A recoiling Ga atom in GaN (P63mc) (wurtzite structure, bonded to 4 N, 192-atom cell at 0 K, kicked about 3° off [10-10], 59° from pointing at a bonded neighbour, on a line that passes 0.6 Å from the N atom 3.7 Å ahead, one trajectory after a recoil of 51.4 eV) was studied in RPBE on r2SCAN geometries (remark: not checked against measurements), where its energy stored in the relaxed damage equals 16.00 eV.
Within HSE06 on r2SCAN geometries, a recoiling O atom in InGaZnO4 (layered, Ga/Zn-ordered structure, axes b < a < c, bonded to 2 Ga and 2 Zn, 182-atom cell at 0 K, kicked about 3° off the line of one of its bonds, towards that neighbour, 3° from pointing at a bonded neighbour, 82° from the c axis, on a line that passes 0.1 Å from the Ga atom 1.9 Å ahead, one trajectory after a recoil of 35.7 eV) (remark: not checked against measurements) is found to have an energy stored in the relaxed damage of 6.29 eV.
Within RPBE on r2SCAN geometries, a lattice Al atom given an initial recoil energy in cubic AlAs (F-43m, No. 216) (struck atom bonded to 4 As, 22.6 eV transferred, single event, 144 atoms per cell, 0 K, initial momentum along [-1 -0.72 0.65], 11° off the direction to a bonded atom, As lying 2.4 Å downrange at a lateral offset of 0.5 Å) (remark: not checked against measurements) is found to have an energy stored in the relaxed damage of 7.11 eV.
Within HSE06 on r2SCAN geometries, a recoiling Al atom in AlSb (F-43m) (bonded to 4 Sb, 144-atom cell at 0 K, kicked about 3° off [100], 53° from pointing at a bonded neighbour, on a line that passes 2.0 Å from the Sb atom 4.7 Å ahead, one trajectory after a recoil of 14.3 eV) (remark: not checked against measurements; run without spin, though a magnetic state lies lower) is found to have an energy stored in the relaxed damage of 5.30 eV.
Within RPBE on r2SCAN geometries, a recoiling In atom in InGaAs2 (CuAu-ordered zinc blende structure, bonded to 4 As, 144-atom cell at 0 K, kicked about 3° off [-1-1-1], 67° from pointing at a bonded neighbour, on a line that passes 2.1 Å from the As atom 4.3 Å ahead, one trajectory after a recoil of 9.09 eV) (remark: not checked against measurements) is found to have an energy stored in the relaxed damage of 4.04 eV.
A lattice B atom given an initial recoil energy in BN (h-BN structure, bonded to 3 N, 192-atom cell, 0 K, r2SCAN+rVV10 lattice parameters, PKA direction [0.37 -1 0.63 0.62] in four-index notation, 58° off-bond, 0.6 Å impact parameter on the N atom 4.1 Å ahead, individual trajectory, recoil energy 39.1 eV) was studied in HSE06 on r2SCAN geometries (remark: not checked against measurements; run without spin, though a magnetic state lies lower), where its energy stored in the relaxed damage equals 17.10 eV.
A lattice Si atom given an initial recoil energy in N2OSi2 (sinoite structure, c < b < a, PKA bonded to 3 N and 1 O, 200-atom cell, 0 K, launched about 3° off one of its bond axes, towards that neighbour, 3° from the nearest bond direction, 97° from c, impact parameter 0.1 Å to the O atom 1.6 Å ahead) was studied in r2SCAN molecular dynamics (remark: not checked against measurements), where its energy stored in the relaxed damage (after a recoil of 32.6 eV) equals 7.38 eV and its energy stored in the relaxed damage (after a recoil of 35.7 eV) equals 8.16 eV.